HSE06-D3(BJ)//r2SCAN+rVV10 gives the reaction O-H* + BCl3 + NH3 → O-BCl2* + NH3·HCl (first ligand exchange) on α-cristobalite SiO2(101) with 4.9 single silanols per nm² (1.63 nm² cell) (remark: r2SCAN+rVV10 missed its lab check on barriers; a higher saddle may lie on the way; the saddle covers only a later part of the step) an energy barrier from the path's initial state of 0.23 eV and an energy of the transition state with respect to the infinitely separated reactants of -2.34 eV. HSE06-D3(BJ)//r2SCAN+rVV10 predicts that the etch step (*Ge)(*Si)(*SiH)GeF + HF(g) → (*Ge)(*SiH)GeF2 + *SiH (HF breaking the Ge-Si back bond) on (2×1)-reconstructed Si0.5Ge0.5(100) surface with each dimer atom terminated by one hydrogen atom (Ge centre, starting bond lengths Ge–F 1.77 Å, Ge–Si 2.40 Å, Ge–Si 2.46 Å, Ge–Ge 2.44 Å, 2.40 Å bond cleaved, surface area per cell 1.22 nm²) (remark: r2SCAN+rVV10 missed its lab check on barriers; one random arrangement of the alloy) has an Ea (from the adsorbed state) of 2.00 eV, an ETS (relative to separated reactants) of 1.51 eV and an Ea,rev of 1.44 eV. RPBE//r2SCAN+rVV10 gives the etch step (*N)ZrF3 + HF(g) + H2O(g) → *NH + H2O(g) + ZrF4(g) (HF breaking the last Zr-N back bond, with H2O as the proton's relay; once the site has reacted with 2 HF; Zr in place of the reacting Si atom; the site also has a dative bond to *NH2) on β-Si3N4(0001) (NH2: 6.0 nm⁻², NH: 6.0 nm⁻²) (supercell cross-section 1.50 nm²) (remark: r2SCAN+rVV10 missed its lab check on barriers; a higher saddle may lie on the way) an Ea (from the adsorbed state) of 1.12 eV, an ETS (relative to separated reactants) of 0.45 eV, a reverse activation barrier with respect to the adsorbed final state of 1.52 eV and an overall energy barrier (largest increase from any state to a subsequent one, including desorption) of 1.12 eV. HSE06-D3(BJ)//r2SCAN+rVV10 gives the reaction H2O(g) + H* → OH* + H2(g) (exchange with a surface group; the molecule's H atom bonds to the surface group's H atom, and the rest of the molecule stays on the surface) at a surface In atom on otherwise bare InN(11-20) (periodic surface cell, 1.40 nm²) (remark: not checked against measurements; a higher saddle may lie on the way; the barrier may be largely the molecule's release from another site; the saddle covers only part of the step) an Ea from the adsorbed state of 1.61 eV, a TS energy vs. separated reactants of 0.15 eV, an Eb,rev referenced to the adsorbed products of 0.00 eV and an overall energy barrier including desorption (largest rise from any state to a later one) of 1.78 eV. HSE06-D3(BJ)//r2SCAN+rVV10 with a CCSD(T) cluster correction gives the etch step (*Si)3SiI + HI(g) → (*Si)2SiI2 + *SiH (HI breaking the Si-Si back bond) on hydrogen-terminated silicon (111) with one Si-H bond per top-layer atom (supercell cross-section 1.15 nm²) (remark: r2SCAN+rVV10 missed its lab check on barriers) an Ea (from the adsorbed state) of 2.29 eV, an ETS (relative to separated reactants) of 2.06 eV, an Ea,rev of 1.36 eV and an overall activation barrier ΔE‡ (largest uphill difference between any state and a subsequent one) of 2.29 eV. r2SCAN+rVV10 gives the etch step *AlF2 + *O + HF(g) + H2O(g) → *AlF2-F + *O-H + H2O(g), where F is shared with Al (HF splitting its H-F bond over AlF2 and O, with H2O as the proton's relay) on a-Al2O3 with a surface fluorine concentration of 7.2 at./nm² (Al site, starting bond distances to F/F/O/O = 1.65/1.72/1.79/1.82 Å, 1.11 nm² cell) (remark: not checked against measurements; a higher saddle may lie on the way; one patch of a glass that a learned potential made; one site of one small amorphous model; other bonds change too; the barrier may be largely the molecule's release from another site; the molecule first splits at other atoms; the saddle covers only a later part of the step; the surface is metastable, as it has a lower form) an Ea (from the adsorbed state) of 0.57 eV and an ETS (relative to separated reactants) of -1.71 eV. r2SCAN+rVV10 gives the etch step (*Ge)(*GeH)2Ge• + ClF3(g) → (*Ge)(*GeH)2GeF + ClF2(g) (the dangling bond taking F from ClF3) on hydrogen-terminated germanium (110) with one Ge-H bond per top-layer atom (supercell cross-section 1.36 nm²) (remark: this method missed its lab check on barriers; no saddle was found; semilocal DFT tends to lower or remove radicals' barriers) an activation energy Ea referenced to the path's starting point of 0.00 eV. r2SCAN+rVV10 predicts that the etch step *ZnCl + HCl(g) → *ZnCl-Cl + H (on 1 S) (HCl splitting its H-Cl bond; once the site has reacted with 1 HCl) on zb-ZnS(110), bare (1.22 nm^2 surface supercell) (remark: not checked against measurements; a barrierless path may exist; a higher saddle may lie on the way; the saddle covers only a later part of the step) has an Ea from the adsorbed state of 0.38 eV and an ETS relative to the separated reactants of -0.30 eV. HSE06-D3(BJ)//r2SCAN+rVV10 gives the ligand transfer F* + TiCl4 → Cl* + TiFCl3, which hands Cl to a top Cd atom (originally bonded to 7 F) on CdF2(111) (1.50 nm² cell) (remark: r2SCAN+rVV10 missed its lab check on barriers; a higher saddle may lie on the way) an Ea from the adsorbed state of 0.64 eV, an ETS relative to the separated reactants of -1.11 eV and a reverse barrier height referenced to the adsorbed products of 1.15 eV. HSE06-D3(BJ)//r2SCAN+rVV10 predicts that the reaction O-H* + MgCp2 → O-Mg(C5H5)* + CpH (first ligand exchange) on hydroxylated wurtzite ZnO (10-10) with terminal OH, bridging OH and H2O densities of 3.0, 3.0 and 3.0 nm⁻² respectively (periodic surface cell, 1.34 nm²) (remark: r2SCAN+rVV10 missed its lab check on barriers; a higher saddle may lie on the way; other bonds change too) has an Ea from the adsorbed state of 0.53 eV, a TS energy vs. separated reactants of -0.89 eV, an Eb,rev referenced to the adsorbed products of 0.84 eV and an overall energy barrier including desorption (largest rise from any state to a later one) of 0.64 eV. HSE06-D3(BJ)//r2SCAN+rVV10 gives the reaction SiH2Cl2(g) → SiHCl2* + H* (dissociative adsorption) at the two atoms of one dimer (bare Si and bare Si) on otherwise H-covered 3C-SiC(001)-2×1 (1.52 nm² cell) (remark: r2SCAN+rVV10 missed its lab check on barriers; a barrierless path may exist) an Ea from the adsorbed state of 0.08 eV, a TS energy vs. separated reactants of -0.66 eV, an Ea,rev of 2.82 eV and an Ea,overall (largest energy increase from any state to a later one) of 0.08 eV. r2SCAN+rVV10 gives the etch step *Ga + *OH + HF(g) + H2O(g) → *Ga-F + H2O(g) + H2O(g) (HF turning OH into H2O, with H2O as the proton's relay) on hydroxylated β-Ga2O3(010), with 5.8 terminal OH and 5.8 bridging OH per nm² (1.37 nm² cell) (remark: not checked against measurements; a barrierless path may exist; a higher saddle may lie on the way; the saddle covers only a later part of the step) an activation energy Ea referenced to the path's starting point of 0.03 eV and an ETS (relative to separated reactants) of -1.82 eV. r2SCAN+rVV10 predicts that the reaction H2(g) + C2H5* → H* + C2H6(g) (exchange with a surface group; the molecule's H atom bonds to the surface group's C atom, and the rest of the molecule stays on the surface) at a surface Al atom on otherwise H-covered AlN(0001) (H on three top atoms in four, a neighbouring Al bears H, 1.00 nm² cell) (remark: not checked against measurements; a higher saddle may lie on the way) has an Ea from the adsorbed state of 0.90 eV and a TS energy vs. separated reactants of 0.50 eV.